Calculated properties

At the DFT-r2SCAN level, Y3Mg3PtZn2 (P-62m) shows a width of the photon-energy range with hyperbolic dispersion of 0.00 eV and a mean ε2 over 800–2500 nm (interband only, no Drude term) of 33.
At the r2SCAN+rVV10 level, La4Y3S8 (C2/m) shows a mean Bader effective charge QB of La of 1.65 e, a mean Bader effective charge QB of Y of 1.83 e and a mean Bader effective charge QB of S of -1.51 e.
At the r2SCAN shifted to the HSE06 gap level, orthorhombic NaLiZnH4 (Cmcm) shows an index of refraction along a at a wavelength of 589 nm of 1.84, a refractive index n along [010] at λ = 589 nm of 1.84 and a refractive index nc at 589 nm of 1.82.
According to DFT-r2SCAN, tetragonal Mg3TiPt4 (P4/mmm) has a bulk resistivity times mean free path along the axis where the product is largest of 15.0 ×10⁻¹⁶ Ω m² and a degree of spin polarization of the current of 1 %.
At the DFT-r2SCAN level, Nb4CoSi (P4/mcc) shows a Vzz at the Nb nucleus of 4.90 ×10²¹ V/m², a (Vxx − Vyy)/Vzz at the Nb site of 0.23, a modulus of the niobium nuclear quadrupole coupling e²Qq/h of 37.9 MHz, a highest pure quadrupole resonance frequency of niobium of 6.29 MHz, a Vzz at the Co nucleus of 2.06 ×10²¹ V/m² and a (Vxx − Vyy)/Vzz at the Co site of 0.00.
At the r2SCAN+rVV10 level, CsRb2Hg2Br7 (I4/mmm) shows an electron effective mass m* of 0.36 m_0.
At the DFT-r2SCAN level, orthorhombic CaYCu3 (Cmcm) shows a mean Bader basin volume V_Bader of Ca of 16.2 Å^3, a mean Bader basin volume V_Bader of Y of 16.2 Å^3 and a mean Bader basin volume V_Bader of Cu of 23.2 Å^3.
According to DFT-r2SCAN, tetragonal Sr5AuZn4 (P4/mmm) has an elastic modulus c11 of 53.3 GPa, an elastic modulus c12 of 19.8 GPa, an elastic modulus c13 of 20.1 GPa, an elastic modulus c33 of 51.7 GPa, an elastic modulus c44 of 19.3 GPa and an elastic modulus c66 of 21.3 GPa.